Simulation summary

According to revPBE+D3(BJ), monoclinic Sn$_2$GeSi$_3$N$_8$ (Pm) (+2.25% isotropic strain within the (001) plane) has a mean electron mass of 0.32 m_e. At the PBE+D3(BJ) level, thenardite-type silver sulfate shows a mean electron mass of 0.46 m_e. Measurements on BaTiO3 (phase not stated) at ambient pressure find an electron mass of 10 m_e (smallest effective mass, slightly oxygen-deficient). At the DFT (PBE) level, cubic BaTiO3 (Pm-3m) (at 1.5 GPa) shows a mean electron mass of 0.60 m_e. At the mBJ level, rhombohedral TiSi$_4$C$_5$ (R3m) (+1% isotropic strain within the (0001) plane) shows a mean electron mass of 0.79 m_e. According to DFT (PBE), w-boron nitride (+1.6% isotropic strain within the (11$\bar{2}$0) plane) has a mean electron mass of 0.43 m_e. According to DFT (PBEsol), BaSrTi2O6 (Amm2) (+1.5% uniaxial strain along [001]) has a mean electron mass of 0.64 m_e. At the DFT (PBEsol) level, orthorhombic neodymium oxybromide (Cmme) (under uniaxial strain of +1.5% in the [100] direction) (remark: doubtful: the gap is so narrow that the bands may be inverted) shows a mean electron mass of 4.97 m_e. At the revTPSS level, monoclinic ScIn$_2$GaN$_4$ (Cm) (external pressure of 2.5 GPa) shows a mean electron mass of 0.12 m_e. At the RPBE level, RuLaSr2O6 (R-3, #148) (remark: not the ground state) shows a mean electron mass of 0.81 m_e. According to DFT-LDA, trigonal selenium (P3$_2$21) (+1.6% isotropic strain within the (0001) plane) has a mean electron mass of 0.08 m_e. According to DFT (PBE), Ba2ZrTiO6 (P4/mmm) (+1.5% biaxial strain in the (110) plane) has a mean electron mass of 0.67 m_e. At the DFT (PBE) level, HgHF (F-43m) shows a mean electron mass of 0.24 m_e. At the DFT-LDA level, LiNbO2 (P63/mmc) (at 4.5 GPa) shows a mean electron mass of 1.57 m_e. According to DFT (PBEsol), Ag2SnWO6 (R-3) has a mean electron mass of 0.59 m_e. At the DFT (PBEsol) level, rhombohedral In$_3$GaO$_6$ (R3) (+1.5% biaxial strain in (0001), no Poisson relaxation) shows a mean electron mass of 0.15 m_e. At the DFT (PBEsol) level, Sc3InN4 (R-3m) shows a mean electron mass of 0.41 m_e. According to GLLB-SC, rhombohedral B$_4$N$_3$P (R$\bar{3}$m) (sheared by +1.5% between the [1$\bar{1}$00] and [11$\bar{2}$0] axes) has a mean electron mass of 0.81 m_e. According to r2SCAN meta-GGA, orthorhombic magnesium silicon nitride (keeping the MnSiN$_2$ lattice) has a mean electron mass of 0.36 m_e. At the DFT (PBEsol) level, monoclinic Rb$_3$CuO$_2$ (P2$_1$/c) (sheared by +2.25% between the [100] and [010] axes) shows a mean electron mass of 0.72 m_e. At the r2SCAN meta-GGA level, trigonal SnGeO$_4$ (P321) shows a mean electron mass of 0.44 m_e. At the DFT (PBEsol) level, LaTaO4 (P-4m2) (on the lattice of YTaO4) shows a mean electron mass of 0.74 m_e. At the DFT (PBEsol) level, LaLuO3 (R-3c) (at 4 GPa) shows a mean electron mass of 0.64 m_e. According to DFT (PBE), cubic InAg$_3$Li$_4$S$_4$ (P$\bar{4}$3m) has a mean electron mass of 0.72 m_e. At the rev-vdW-DF2 level, orthorhombic InBN$_2$ (Pmmn) shows a mean electron mass of 0.23 m_e. At the rev-vdW-DF2 level, Zr3Si3N8 (R3) shows a mean electron mass of 0.99 m_e. According to DFT (PBEsol), monoclinic GaAlO$_3$ (Cm) (external pressure of 6 GPa) has a mean electron mass of 0.32 m_e. According to DFT (PBE), orthorhombic BaAg$_2$ZrTe$_4$ (Cmm2) (under uniaxial strain of +0.5% in the [010] direction) has a mean electron mass of 0.52 m_e. According to r2SCAN meta-GGA, orthorhombic Mg$_2$CdZn$_2$Te$_5$ (Imm2) has a mean electron mass of 0.15 m_e. At the DFT (PBE) level, defect chalcopyrite ZnGa2S4 (I-4) (-1% biaxial strain in the (001) plane) shows a mean electron mass of 0.22 m_e. According to DFT (PBEsol), Zr3Ge3N8 (R3) (-1% biaxial strain in the (0001) plane) has a mean electron mass of 1.84 m_e. According to DFT-LDA, Hf2S3Se (P3m1) has a mean electron mass of 0.50 m_e. According to r2SCAN meta-GGA, tetragonal InGa$_2$N$_3$ (I$\bar{4}$m2) (under uniaxial strain of +2% in the [001] direction) has a mean electron mass of 0.11 m_e.